{"formula": "amorphous InGaZnO4 (cooled at 270 K/ps)", "case": "Ga atom (bonded to 4 O; 2.26 Å from the defect) at interstitial H (charge -1; as a hydroxyl; nearest metals Ga at 2.3 Å, Ga at 2.3 Å, Zn at 2.4 Å, Zn at 2.5 Å and In at 3.2 Å)", "xc": "HSE06 on r2SCAN geometries", "remark": "such values missed their lab check; a learned potential made the glass; metals trap two of the electrons, and in HSE06 such forms are almost never as stable as charge +1; includes a lasting rearrangement of the glass; the sign means little, as η is near 1", "⁷¹Ga quadrupolar coupling constant C_Q [MHz]": -18.0}